Calculated properties

Tl2HSBr (space group P21/m) / PBEsol / heat of formation -0.5 eV per atom